{"compound": "BaS2Sc2Se2", "space_group": "No. 66", "method": "vdW-DF3-opt1", "formation energy [eV per atom]": -1.86}
{"compound": "MgZnCuInS4", "space_group": "I-4", "method": "r²SCAN-L", "formation energy [eV per atom]": -0.94}
{"compound": "InSb (indium antimonide)", "space_group": "No. 166", "method": "RPA@r²SCAN", "remark": "doubtful: it includes the strain energy of another functional's geometry", "formation energy [eV per atom]": -0.02, "lab value": "InSb (F-43m): formation enthalpy = -30.5 kJ/mol (298.15 K)"}
{"compound": "Al2O7Si2", "space_group": "No. 12", "method": "AM05", "formation energy [eV per atom]": -2.86, "lab value": "Al2O7Si2 (phase not stated): formation enthalpy = -767.5 kcal/mol (298 K)"}
{"compound": "ZnAl6SiN8", "space_group": "P-42m", "method": "DFT-PBEsol", "formation energy [eV per atom]": -1.27}
{"compound": "ordered Ag2PdGa0.5Al0.5", "space_group": "No. 187", "method": "DFT-HSE06", "remark": "doubtful: it includes the strain energy of another functional's geometry", "formation energy [eV per atom]": -0.27}
{"compound": "Cu2OSe", "space_group": "No. 122", "method": "DFT-r2SCAN", "formation energy [eV per atom]": -0.33}
{"compound": "C4CaHgN4S4", "space_group": "No. 82", "method": "DFT-r2SCAN", "formation energy [eV per atom]": -0.18}
{"compound": "AlRu3Ta4", "space_group": "No. 123", "method": "PET-OMAD-S (machine-learned potential)", "formation energy [eV per atom]": -0.27}
{"compound": "InGa2Sb3", "space_group": "Cmc21", "method": "DFT-PBEsol", "formation energy [eV per atom]": -0.08}
{"compound": "beta-gallium(III) selenide", "method": "DFT-HSE06", "remark": "doubtful: it includes the strain energy of another functional's geometry", "formation energy [eV per atom]": -0.70, "lab value": "Ga2Se3 (phase not stated): formation enthalpy = -406 kJ/mol (298 K, emf cell)"}
{"compound": "AsCdPSn", "space_group": "No. 24", "method": "revTPSS", "remark": "doubtful: it includes the strain energy of another functional's geometry", "formation energy [eV per atom]": -0.07}